hydroxylated α-Al2O3(0001), with 15.3 bridging OH per nm², band of the O-Si stretch of SiH2 bonded to Cl and O (one mode per cell) at the reacting site after the step O-H* + SiH2Cl2 → O-SiH2Cl* + HCl, 1.4 nm² cell | rev-vdW-DF2 (remark: the product may have lower forms) | mean length of the stretching bonds 1.626 Å
otherwise H-passivated Si(001)-(2×1) surface, band of the Ge-H stretch of GeH bonded to Ge and two Si (one mode per cell) at the reacting site after the step H2O(g) → OH* + H* (at the two atoms of one dimer (bare Ge and bare Ge)), 2.4 nm² cell | r²SCAN+rVV10 (remark: the product may have lower forms) | mean length of the stretching bonds 1.538 Å | Cartesian force constant between the bond's two atoms (along the bond) 15.2 eV/Å²
α-cristobalite SiO2(101) with 4.9 single silanols per nm², band of the O-H stretch of OH bonded to Si (the higher in wavenumber of 2 such; one mode per cell) at the reacting site after the step O-H* + SiH2I2 → O-SiH2I* + HI, 1.6 nm² cell | rev-vdW-DF2 (remark: the product may have lower forms) | mean length of the stretching bonds 0.971 Å
GaN(0001) covered by 3/4 ML NH$_{2}$ + 1/4 ML NH$_{3}$ at Ga atop sites, band of the N-H stretch of hydrogen-bonded NH3 bonded to Ga (the 3rd highest in wavenumber of 3 such; 3 modes per cell), 1.0 nm² cell | r²SCAN+rVV10 (remark: the slab has an unscreened polarization field) | mean length of the stretching bonds 1.040 Å | Cartesian force constant between the bond's two atoms (along the bond) 31.9 eV/Å² | hydrogen-bond length from H to N 1.98 Å
(0001) face of beta-Si$_{3}$N$_{4}$ carrying 6.0 NH$_{2}$ sites and 6.0 NH sites per nm², band of the symmetric N-H stretch of weakly hydrogen-bonded NH2 bonded to Si (2 modes per cell) at the reacting site before the step N-H* + SiH3(NiPr2) → N-SiH3* + HNiPr2, 1.5 nm² cell | r²SCAN+rVV10 | mean length of the stretching bonds 1.011 Å | Cartesian force constant between the bond's two atoms (along the bond) 41.9 eV/Å² | hydrogen-bond length from H to N 2.24 Å
Ge(110) surface with all other sites capped by H, band of the antisymmetric Si-H stretch of SiH3 bonded to Si (one mode per cell) at the reacting site after the step Si2H6(g) → Si2H5* + H* (at two bonded surface atoms (bare Ge and bare Ge)), 1.4 nm² cell | r²SCAN+rVV10 (remark: the product may have lower forms) | mean length of the stretching bonds 1.483 Å | Cartesian force constant between the bond's two atoms (along the bond) 16.8 eV/Å²
H-covered 4H-SiC(000-1) with bilayer steps, band of the Si-H stretch of SiH3 bonded to Si (3 modes per cell) at the reacting site after the step SiH2(g) + H* → SiH3* (at a surface Si atom at a step's edge; with very narrow terraces), 2.6 nm² cell | rev-vdW-DF2 (remark: the product may have lower forms) | mean length of the stretching bonds 1.500 Å
bare Ru(0001) surface, band of the C-H stretch of CH3 bonded to N (the higher in wavenumber of 2 such; 2 modes per cell) at the reacting site before the step NMe2* + H* → HNMe2 (earlier: HNMe2 dissociates at a bond to H), 1.0 nm² cell | r²SCAN+rVV10 | mean length of the stretching bonds 1.099 Å | Cartesian force constant between the bond's two atoms (along the bond) 28.4 eV/Å²